1. lone O atom on a substrate-free monolayer of hexagonal BN with one vacant N site, penetration transition state, optimized defect has two distinct faces, one denoted upper: r2SCAN+rVV10 (remark: within the noise) harmonic wavenumber of the guest with the sheet held still (3rd highest mode, negative if imaginary) -81 cm-1
2. lone Ar atom on a substrate-free monolayer of hexagonal BN with one vacant B site, at the penetration transition state: r2SCAN+rVV10 highest harmonic vibrational frequency of the guest (sheet fixed) 348 1/cm, 2nd highest harmonic wavenumber of the guest with the sheet frozen 296 1/cm, imag. freq. along the path (fixed sheet) 149 1/cm
3. one C atom on a free-standing trigonal prismatic (1H) WS2 monolayer with one top-plane S atom removed, at the penetration transition state: r2SCAN+rVV10 (remark: bonds of the sheet break open) highest harmonic vibrational frequency of the guest (sheet fixed) 970 1/cm, 2nd highest harmonic wavenumber of the guest with the sheet frozen 622 1/cm, harmonic wavenumber of the guest with the sheet held still (3rd highest mode, negative if imaginary) -288 cm-1
4. single H2 molecule on a pristine freestanding hexagonal SiO2 bilayer, at the penetration transition state: r2SCAN+rVV10 (remark: within the noise) guest harmonic frequency ω (4th highest mode, fixed sheet) 93 1/cm, guest harmonic frequency ω (5th highest mode, fixed sheet) 75 1/cm
5. one N2 molecule on free-standing monolayer h-BN with a four-atom hole (one N and its three neighbours) whose 6 rim atoms are replaced by O, at the transition state for passing through: r2SCAN+rVV10 highest harmonic vibrational frequency of the guest (sheet fixed) 2488 1/cm, 2nd highest harmonic wavenumber of the guest with the sheet frozen 258 1/cm, 3rd highest harmonic normal-mode frequency of the guest with all host atoms frozen 252 1/cm, guest harmonic frequency ω (4th highest mode, fixed sheet) 245 1/cm, guest harmonic frequency ω (5th highest mode, fixed sheet) 238 1/cm, imag. freq. along the path (fixed sheet) 112 1/cm
6. O/1H-MoS2 (one O atom, pristine free-standing monolayer), landing-site geometry: r2SCAN+rVV10 highest harmonic vibrational frequency of the guest (sheet fixed) 916 1/cm, 2nd highest harmonic wavenumber of the guest with the sheet frozen 206 1/cm, 3rd highest harmonic normal-mode frequency of the guest with all host atoms frozen 201 1/cm
7. one Xe atom on free-standing monolayer h-BN with a four-atom hole (one N and its three neighbours) whose 6 rim atoms are replaced by O, at the penetration transition state: r2SCAN+rVV10 highest harmonic vibrational frequency of the guest (sheet fixed) 159 1/cm, 2nd highest harmonic wavenumber of the guest with the sheet frozen 152 1/cm
8. lone N atom on a substrate-free monolayer of hexagonal BN with one vacant B site, at the penetration transition state: r2SCAN+rVV10 (remark: changing places with one of the sheet's atoms may be far easier) highest harmonic vibrational frequency of the guest (sheet fixed) 1065 1/cm, 2nd highest harmonic wavenumber of the guest with the sheet frozen 1065 1/cm, harmonic wavenumber of the guest with the sheet held still (3rd highest mode, negative if imaginary) -526 cm-1
9. one He atom on free-standing pristine monolayer 1H-MoS2, at the transition state for passing through: r2SCAN+rVV10 highest harmonic vibrational frequency of the guest (sheet fixed) 830 1/cm, 2nd highest harmonic wavenumber of the guest with the sheet frozen 703 1/cm, real wavenumber along the path with the sheet held still 170 cm-1
10. one Br atom on free-standing monolayer 1H-WS2 with one S vacancy in the upper face, where it lands from above: r2SCAN+rVV10 highest harmonic vibrational frequency of the guest (sheet fixed) 171 1/cm, 2nd highest harmonic wavenumber of the guest with the sheet frozen 166 1/cm, 3rd highest harmonic normal-mode frequency of the guest with all host atoms frozen 128 1/cm
11. one He atom on free-standing graphene with a divacancy whose 4 rim atoms are replaced by N, at the transition state for passing through: r2SCAN+rVV10 highest harmonic vibrational frequency of the guest (sheet fixed) 824 1/cm, 2nd highest harmonic wavenumber of the guest with the sheet frozen 726 1/cm, imag. freq. along the path (fixed sheet) 477 1/cm
12. one Ar atom on free-standing graphene with a six-atom hole (one ring) whose 6 rim atoms each carry one H, at the penetration transition state: r2SCAN+rVV10 highest harmonic vibrational frequency of the guest (sheet fixed) 267 1/cm, 2nd highest harmonic wavenumber of the guest with the sheet frozen 243 1/cm, imag. freq. along the path (fixed sheet) 110 1/cm
13. atomic chlorine (one atom) on a free-standing pristine two-layer sheet of hexagonal SiO2, at the penetration transition state: r2SCAN+rVV10 (remark: within the noise) harmonic wavenumber of the guest with the sheet held still (3rd highest mode, negative if imaginary) -95 cm-1
14. lone H2O molecule on substrate-free graphene with a C6 ring vacancy whose 6 perimeter carbon sites are occupied by oxygen, at the penetration transition state: r2SCAN+rVV10 guest harmonic frequency ω (7th highest mode, fixed sheet) 216 1/cm, guest harmonic frequency ω (8th highest mode, fixed sheet) 198 1/cm
15. one He atom on a free-standing trigonal prismatic (1H) WS2 monolayer with one top-plane S atom removed, at the penetration transition state: r2SCAN+rVV10 highest harmonic vibrational frequency of the guest (sheet fixed) 1014 1/cm, 2nd highest harmonic wavenumber of the guest with the sheet frozen 903 1/cm
16. N/1H-WS2 (one N atom, pristine free-standing monolayer), at the penetration transition state: r2SCAN+rVV10 (remark: bonds of the sheet break open) highest harmonic vibrational frequency of the guest (sheet fixed) 824 1/cm, 2nd highest harmonic wavenumber of the guest with the sheet frozen 561 1/cm, 3rd highest harmonic normal-mode frequency of the guest with all host atoms frozen 425 1/cm